otherwise hydrogen-covered (0001) face of 4H-SiC with bilayer steps, reaction SiH2(g) → SiH2* (addition to dangling bonds; the Si atom bridges the two sites) at an atom of a step's edge and the lower terrace's nearest (bare C and bare Si), 2.62 nm² cell by r2SCAN+rVV10 -> length of the new Si-C bond in the product 1.94 Å, length of the new Si-Si bond in the product 2.50 Å